Simulation summary

crystal  space group  system  theory  remark  result
bare W(110)  -  Mo(CO)6 adsorbed on a full inhibitor layer of ethanethiol (bound by EtSH → C2H5S* + ½ H2; 6.1 per nm²), less one molecule per cell,, 1.48 nm² cell, gas at 10 Pa  transition-state theory on optB88-vdW//r2SCAN+rVV10  not checked against measurements; with estimated vibrations  log10 θ_mol,eq (fractional, non-reactive) at 250 °C -9.4
originally adsorbate-free Ge(100) with buckled dimer rows in p(2×2) order, with 9.4 O nm⁻² added by adsorption  -  1.28 nm² cell  r2SCAN+rVV10  a rebuilt layer, which a real surface needn't reach; from a provisional projection  mean ICOHP of the intact Ge–Ge back bonds before modification, for surface Ge bonded to 2 O of the added atoms -4.97 eV; ⟨ICOHP⟩ of intact Ge–Ge backbonds, after modification, surface Ge with 2 added O -5.00 eV
reaction AlH3Br* + ScBr2* → AlH2Br* + ScHBr2* on the Al/Sc-terminated Al3Sc(111) surface  -  -  harmonic transition-state theory on r2SCAN+rVV10//rev-vdW-DF2  the same calculation in rev-vdW-DF2 missed its lab check on barriers; a lower minimum lies just before the saddle; further bonds break past the saddle  log10 of the forward rate coefficient in s⁻¹ per surface site at 200 °C, for unit coverages of the reactants 13.0; log10 of the forward rate coefficient in s⁻¹ per surface site at 300 °C, for unit coverages of the reactants 13.1; log10 of the forward rate coefficient in s⁻¹ per surface site at 400 °C, for unit coverages of the reactants 13.1
a-SiO2 slab with 4.1 surface OH per nm²  -  reaction O-[C4H12NSi]* + HfCp(OMe)3 → O-Hf(C5H5)(OMe)2* + [C4H12NSi]OMe (HfCp(OMe)3 = (cyclopentadienyl)trimethoxohafnium) at a full inhibitor layer of bis(dimethylamino)dimethylsilane (bound by SiMe2(NMe2)2 + H* → SiC4H12N* + C2H7N; 2.1 per nm²), less one molecule per cell,, 1.45 nm² cell  rev-vdW-DF2//r2SCAN+rVV10  not checked against measurements; one patch of a glass that a learned potential made; the reference layer relaxed to a lower form; the slab has a lower form  energy of the adsorbed products relative to the separated reactants 0.10 eV; reaction energy to the fully separated products, referenced to the separated reactants 0.05 eV
SiI3N(C(CH3)(NCH(CH3)2))(CH(CH3)2)(ads) on CoSi(100) with Co/Si surface termination  -  -  rev-vdW-DF2  this method missed its lab check on binding energies; an adsorbate has partly split; a lower, chelated state may have been missed  free energy of adsorption with harmonic vibrational contributions at 200 °C and 10 Pa -1.03 eV; free energy of adsorption with harmonic vibrational contributions at 300 °C and 10 Pa -0.73 eV; free energy of adsorption with harmonic vibrational contributions at 400 °C and 10 Pa -0.43 eV
rutile GeO2  P42/mnm  N on O's site, charge 0, spin 1/2, about C2v symmetry, nucleus: N with 3 Ge at 1.91 to 1.93 Å, part of the defect and with the most spin  HSE06  -  l = 1 component of the spin population in the atom's PAW sphere 0.589 electrons
glassy InGaZnO4  -  O atom (bonded to 1 In and 3 Zn; 3.82 Å from the defect) at interstitial H (charge -1; as H on metal; nearest metals Zn at 1.6 Å, Zn at 1.7 Å, Zn at 3.0 Å, Ga at 3.1 Å and Zn at 3.2 Å)  r2SCAN  not checked against measurements; a learned potential made the glass; usually not the lowest form at this charge; without the cell's charged background, about 0.2 eV higher per unit of positive charge; with the core hole its sign may differ  initial-state O 1s core-level binding energy shift relative to the O average in the defect-free film 0.20 eV; O 1s binding energy shift in the initial-state approximation, relative to the same atom without the defect -0.01 eV
cleavage by aqueous H3PO4 of the Si–O bond in the PSG cluster model Si(OH)3-OPO(OH)2  -  3 further explicit waters, etchant at 1 mol/L, associative path  r2SCAN-D4/SMD//B3LYP-D4  this method missed its lab check  Gibbs free energy of the reactant complex relative to the separated reactants at 25 °C -20.9 kJ/mol; Gibbs free energy of the first transition state (Si-O bond formation) relative to the separated reactants at 25 °C 9.5 kJ/mol; free energy of the adduct intermediate relative to the isolated reactants at 25 °C 4.3 kJ/mol; ΔG_TS2 relative to the free reactants (Si-O breaking, T = 25 °C) 12.2 kJ/mol; Gibbs free energy change from the separated reactants to the product complex at 25 °C -15.6 kJ/mol
isolated neutral Ne–W atom pair  -  lowest electronic state found, classical scattering by the repulsive part of the potential, W striking Ne at rest, by laboratory energy  scalar-relativistic r2SCAN  not checked against measurements  nuclear stopping cross section per target atom at a projectile energy of 1011 eV 595 eV Å²; nuclear stopping cross section per target atom at a projectile energy of 3033 eV 1060 eV Å²; nuclear stopping cross section per target atom at a projectile energy of 10110 eV 1860 eV Å²; nuclear stopping cross section per target atom at a projectile energy of 30330 eV 2780 eV Å²
gas-phase ion-pair formation e⁻ + SiCpCl3 → SiCl3⁻ + Cp⁺ + e⁻  -  -  ωB97M-V//ωB97X-D3(BJ)  not checked against measurements  thermodynamic threshold energy at 0 K 8.54 eV
heavily strontium-doped ZnO (P63mc, 6.25% of the zinc replaced, 2.6×10²¹ dopant atoms/cm³)  -  periodic array of neutral dopants, at the undoped r2SCAN lattice, no spin-orbit coupling  r2SCAN  not checked against measurements  Ω_cell × rms electron–dopant matrix element Mkk′ for k and k′ 0.60 Å⁻¹ apart at 1.05 eV from the band edge 57 eV Å³
bare Si0.5Ge0.5(100), with buckled dimers (p(2×2))  -  etch step Cl2(g) → Cl (on 1 Ge) + Cl (on 1 Si) (Cl2 breaking its Cl-Cl bond), 1.22 nm² cell  r2SCAN+rVV10  not checked against measurements; one random arrangement of the alloy  reaction energy from separated reactants to product -4.78 eV
the gas-phase reaction AlMe2(OiPr) + H2O → AlMe(OH)(OiPr) + CH4  -  -  ωB97M-V//PBE0-D3(BJ)  not checked against measurements  heat of reaction at 298 K (ΔH, negative if exothermic) -137.3 kJ/mol; reaction Gibbs free energy at 298 K and 1 bar -130 kJ/mol; reaction Gibbs free energy at 500 K and 1 bar -125 kJ/mol; reaction Gibbs free energy at 700 K and 1 bar -121 kJ/mol
glassy Ga2O3  -  Ga atom (bonded to 4 O; 3.97 Å from the defect) at interstitial H (charge -1; as a hydroxyl; nearest metals Ga at 2.6 Å, Ga at 2.6 Å, Ga at 2.8 Å, Ga at 2.9 Å and Ga at 3.1 Å)  HSE06 on r2SCAN geometries  such values missed their lab check; a learned potential made the glass; metals trap two of the electrons, and in HSE06 such forms are almost never as stable as charge +1; includes a lasting rearrangement of the glass  ⁷¹Ga QCC (C_Q) 27.5 MHz
amorphous In-W oxide (In:W = 5:1)  -  -  HSE06  a learned potential made the glass; not checked against measurements; this method's gaps are too narrow, to judge by measurements on In-Ga-Zn oxides; larger cells give narrower gaps  calculated electronic band gap, tail states included 2.80 eV
free-standing Hf0.5Zr0.5O2 slab (parent phase: polar orthorhombic Pca21, orientation: (011), cation layers: 4)  -  polar axis c, Hf and Zr in alternate planes, bare  r2SCAN on r2SCAN+rVV10 geometries  not checked against measurements; it may have no barrier to the lower form; only metastable  electron potential energy in vacuum outside the positive polar surface minus that outside the negative one -0.50 eV
bare Ru(0001)  -  bis(cyclopentadienyl)dimethylhafnium adsorbed, 1.01 nm² cell, gas at 10 Pa  transition-state theory on rev-vdW-DF2//r2SCAN+rVV10  this method missed its lab check on desorption  log10 θ_mol,eq (fractional, non-reactive) at 250 °C 0.0
Si  -  complex of a F interstitial defect and a substitutional Pt dopant, charge 0, C1 but nearly Cs symmetry  HSE06 at r2SCAN's lattice  -  d_min(F–Si) at the defect (64-atom host supercell, 1 k-point) 1.720 Å
interstitial O at the asymmetric 52.2° grain boundary (3 -4 0)/(2 -11 10) (Σ75) in CsCl-type RuAl  -  site ranked 66 of 127 from the most stable by a learned potential, 0.75 solute atoms per nm²  LAK + Landauer transport  the same calculation in r2SCAN missed its lab check on pure metals' clean boundaries  solute-induced increase in specific grain boundary resistance 0.008 fΩ m²; resistance-area product 1.42 fΩ m²; ⟨R⟩ for electrons impinging from the (3 -4 0) grain 65.7 %; ⟨R⟩ for electrons impinging from the (2 -11 10) grain 65.9 %; area-normalized Landauer conductance 0.4632 ×10¹⁵ S/m²
isolated slab with 2 metal-atom layers built from bulk P42/nmc ZrO2 in the (101) orientation  -  indexed on a 3.6 × 3.6 × 5.2 Å cell, with 4 × (O replaced by 2 F) on each face per 45 Å² cell  r2SCAN+rVV10  not checked against measurements; the film left that phase as it relaxed, and what it became depends on the search; the phase may yet survive in DFT  cation layer 1–2 spacing change vs. bulk (layer 1 at surface, avg. of both sides) 25.8 %
orthorhombic IrZrSi  Pnma  r2SCAN structure, axes b < a < c  r2SCAN+SOC  -  ⟨vF⟩ 3.00 ×10⁵ m/s
polar orthorhombic (Pca21) HfO2 with 12.5% Ce on the cation sites, the dopants filling adjacent cation planes in turn, normal to the a axis  -  stress-free, Hf28Ce4O64 cell  PBEsol  not checked against measurements  Hill-averaged bulk modulus 208 GPa; G_VRH 103 GPa
(001)-oriented SrRuO3/P4mm-BaTiO3/SrRuO3 heterostructure with RuO2-terminated electrodes under short-circuit boundary conditions  -  17 cation planes thick, ending in BaO, at -2% biaxial strain, cubic perovskite SrRuO3 strained to fit the film, abrupt single-domain model, at the interface that the polarization points toward  r2SCAN+rVV10  not checked against measurements  interfacial Ba–Ru contact density (Ba in the film, Ru in the electrode) 26.5 per nm²; minimum distance between Ba in the film and Ru in the electrode 3.38 Å; mean interfacial bond length between film Ba and electrode Ru 3.38 Å; interfacial Ba–Sr contact density (Ba in the film, Sr in the electrode) 6.6 per nm²; minimum distance between Ba in the film and Sr in the electrode 3.99 Å; mean interfacial bond length between film Ba and electrode Sr 3.99 Å
monoclinic HfO2  -  Y atom occupying a Hf lattice site, charge +1, spin 1, about C1 symmetry, nucleus: Y with 7 O at 2.17 to 2.36 Å, part of the defect, 2.36 Å from the atom with the most spin  DD-PBE0 on HSE06 geometries  a lower, rearranged state exists; the isotropic part lacks core polarization  isotropic HFCC of ⁸⁹Y -0.65 MHz; A_dip(⁸⁹Y) (A∥ = A_iso + 2A_dip) -0.84 MHz